At the DFT (r2SCAN) level, iron in an interstitial position (Fe_i) in m-hafnium dioxide (most stable configuration of each charge state) (remark: the supercell may bias an open shell's anisotropy; not checked against measurements) shows a strain derivative of the defect formation energy, dE_f/dε, for biaxial tension in the (001) plane, q = +1, E_F at the VBM of -104 meV/% and a dE^f/dε under [100] uniaxial tension, charge state +1, E_F = E_V of -37 meV/%.